Calculated properties

r2SCAN+rVV10 gives the reaction Ba* + F* + SiI4(g) → BaI* + SiFI3(g) at a top Ba atom (originally bonded to 7 F) on BaF2(111) (1.48 nm² cell) (remark: not checked against measurements) an energy of reaction for ligand uptake of -0.95 eV. DFT-r2SCAN predicts that Ta at the Σ11 (113)[1-10] symmetric tilt grain boundary in fcc Ir (substituting for Ir 1.3 Å from the boundary plane, one solute atom per 0.86 nm²) (remark: this method missed its lab check) has a solute binding energy relative to a substitutional site in bulk Ir, negative if bound of 0.03 eV. PBE0-D3(BJ) gives the gas-phase reaction VOCl3 → VOCl2 + Cl a ΔH_diss(298 K) of the bond of 313.5 kJ mol⁻¹ and a reaction entropy at 298 K and 1 bar of 150 J/(mol K). optB88-vdW//rev-vdW-DF2 predicts that the reaction CH3CH(CH3)OH* → CH3C(CH3)OH* + H* on Ru(0001) (remark: not checked against measurements) has a reaction energy with each species adsorbed separately of -0.03 eV.